Calculated properties

## (010)-oriented ZrTiSiGe surface (#6), 9.2 Å thick layer
r2SCAN meta-GGA results
surface energy per unit area: 1.65 J/m²

## LaNi9In2 (P4/mbm), (100) surface, 4.1 Å film
AM05 results
remark: doubtful: it includes the strain energy of another functional's geometry
surface energy per unit area: 2.16 J/m²

## (112̄0)-oriented ZrFeSb surface (#186), 8.6 Å thick layer
HSE06 hybrid DFT results
remark: doubtful: it includes the strain energy of another functional's geometry
surface energy per unit area: 1.20 J/m²

## CsPdBr3 (C2/m), (010) surface, 16.1 Å film
HSE06 hybrid DFT results
surface energy per unit area: 0.04 J/m²

## CaNiRuGe2 (I-4m2), (100) surface, 6.0 Å film
r2SCAN+rVV10 results
surface energy per unit area: 1.77 J/m²

## (100)-oriented In₅Cl₃I₂ surface (#12), 12.7 Å thick layer
MACE-MPA-0 (machine-learned potential) results
surface energy per unit area: 0.06 J/m²

## (101̄0)-oriented Ca₄Pt₃Ag surface (#166), 7.1 Å thick layer
DFT (PBEsol) results
surface energy per unit area: 0.96 J/m²

## CoNi5 (P4/mmm), (101) surface, 4.8 Å film
r2SCAN meta-GGA results
surface energy per unit area: 2.47 J/m²